DFT results

When cubic TiPdCuGa (F-43m, #216) is calculated with r2SCAN, the E_f is -0.49 eV per atom. We ran PET-OMAD-S (machine-learned potential) on CuAlSeTe (Cc) and found that its E_f is -0.43 eV per atom. We ran BLYP on AgIn3Sb2Te2 (P-4m2) and found that its E_f is -0.30 eV per atom. When LaIrAl6 (P4/mmm) is calculated with PBEsol, the E_f is -0.52 eV per atom. When CdZn3GeO6 (R3m) is calculated with r2SCAN, the E_f is -1.38 eV per atom. We ran PBEsol on rhombohedral SrIn2P2 (R-3m, #166) and found that its E_f is -0.62 eV per atom. We ran vdW-DF on trigonal Ca3FeNb2O9 (P-3m1, #164) (remark: doubtful: it includes the strain energy of another functional's geometry) and found that its E_f is -2.92 eV per atom. When TiMoN (P4/nmm) is calculated with PBEsol, the E_f is -1.19 eV per atom. We ran r2SCAN on B1 beryllium monoxide and found that its E_f is -2.51 eV per atom. Measurements on BeO (P63mc) find a formation enthalpy of -143.1 kcal/mol, or -3.103 eV/atom (298 K). We ran LDA on GeSSe (P21/m) (remark: doubtful: it includes the strain energy of another functional's geometry) and found that its E_f is -0.24 eV per atom. When tetragonal Nb4CoIr3 (I4/mmm, #139) is calculated with PBEsol, the E_f is -0.40 eV per atom. We ran r2SCAN on V4AuSnC2 (P-6m2) and found that its E_f is -0.43 eV per atom. We ran RPA@r2SCAN on trigonal AuPbBi (P3m1, #156) (remark: doubtful: it includes the strain energy of another functional's geometry) and found that its E_f is 0.03 eV per atom. We ran r2SCAN on Sc5AlSb6 (R3) and found that its E_f is -0.73 eV per atom. We ran HSE06 on tetragonal LiAg5Sb2O8 (P-4, #81) and found that its E_f is -0.73 eV per atom. When rhombohedral NaTlS2 (R3m, #160) is calculated with RPA@r2SCAN, the E_f is -0.72 eV per atom. We ran r2SCAN on cubic LiTiPtTl (F-43m, #216) and found that its E_f is -0.52 eV per atom. When monoclinic Zn2Sn2AsBiSb2 (C2, #5) is calculated with r2SCAN+D3(BJ)+SOC, the E_f is -0.07 eV per atom. We ran PBEsol on Mn2VAl3 (P4/mmm) and found that its E_f is -0.22 eV per atom. We ran r2SCAN on cubic PbF3 (Fm-3m, #225) and found that its E_f is -2.28 eV per atom. We ran LDA on SrAlSiO4F (C2/c) (remark: doubtful: it includes the strain energy of another functional's geometry) and found that its E_f is -3.44 eV per atom. When TiTa2Mo6 (P-31m) is calculated with PBEsol, the E_f is -0.12 eV per atom. We ran r2SCAN on trigonal Cs3HF2 (P-3m1, #164) and found that its E_f is -1.99 eV per atom. When Mn2PtNi9 (P-3m1) is calculated with PBEsol, the E_f is -0.06 eV per atom. We ran r2SCAN on Li4CuNF2 (Immm) and found that its E_f is -1.58 eV per atom. We ran SevenNet-0 (machine-learned potential) on La2InNiB2N2 (P-4m2) and found that its E_f is -0.85 eV per atom. We ran r2SCAN+D4 on monoclinic TlLiCd3O4 (Cm, #8) (remark: doubtful: it includes the strain energy of another functional's geometry) and found that its E_f is -1.23 eV per atom. When monoclinic Rb2TiF4Cl2 (C2/m, #12) is calculated with SevenNet-0 (machine-learned potential), the E_f is -2.79 eV per atom. When SrGe4Se5 (Immm) is calculated with PBEsol, the E_f is -0.55 eV per atom. We ran SevenNet-l3i5 (machine-learned potential) on tetragonal Ag2CuTaTe4 (P-42m, #111) and found that its E_f is -0.27 eV per atom. We ran MS0 on SnGeSi2O8 (Immm) and found that its E_f is -2.20 eV per atom. When rhombohedral Ag2Zn3Al3 (R32, #155) is calculated with PET-OMAD-S (machine-learned potential), the E_f is -0.04 eV per atom.